Task: estimate the r2SCAN+rVV10 result for SiH2(NHtBu)2 adsorbed on bare Ru(0001) (adsorbed as the whole molecule, 0.63 per square nanometre) (remark: at best metastable, as a reacted form is lower in r2SCAN+rVV10).
Answer: shortest bond from adsorbate H to surface Ru 2.03 Å, largest change in C-H bond length on adsorption 0.028 Å and largest change in Si-N bond length on adsorption 0.014 Å